DFT results

m-HfO₂, Cᵢ defect, spin state with total moment 0 μB for defect charge 0 and 1 μB for defect charge -1, metastable form of the defect at charge 0; DD-r2SCAN (remark: a lower electronic state was found; one charge is never the lowest (negative U); the host also self-traps holes; such barriers missed their lab check, and real ones can be far lower); classical barrier to hole trapping by the defect in charge state -1, from configuration-coordinate curves 1.47 eV; non-radiative hole-capture barrier by Marcus theory, starting from charge state -1 1.10 eV
Al on W's site in a stack of orthorhombic Hf0.5Zr0.5O2 between W(001) electrodes with 6.0 more O per nm², electrode termination layer at interface 1, bonded to 2 O and 6 W atoms, sheet density 7.5×10¹³/cm²; LAK (remark: one site in one model); charge state of the Al atom by Bader charge partitioning 2.21 e
W2CoB2 [Immm], (100) top surface, current along [010], single crystal with fully diffuse surfaces; r2SCAN + a Boltzmann size-effect model (remark: not checked against measurements; its bulk resistivity comes from a calculation that missed its lab check); electrical resistivity as a 5 nm thin film at 295 K 21.4 μΩ·cm; electrical resistivity as a 10 nm thin film at 295 K 17.3 μΩ·cm; electrical resistivity as a 20 nm thin film at 295 K 15.2 μΩ·cm
CH3COOH(ads) on clean Mo(110), associative (non-dissociative) adsorption at 0.89 nm⁻²; r2SCAN+rVV10; net Bader charge of the adsorbate -1.01 e; ΔWF on adsorption -0.65 eV